Simulation summary

compound	space group	theory	remark	CBM effective mass [m0]
Cu3PSSe3	Cm	r²SCAN+D4+SOC	-	0.37
Al3P2As	I-4m2	DFT-PBEsol	doubtful	0.32
cadmium tin sulfide CdSnS3	Pnma	DFT-r2SCAN	doubtful: the gap is so narrow that the bands may be inverted	0.08
SrCa5Ge2O2	I4/mmm	DFT-HSE06	-	0.06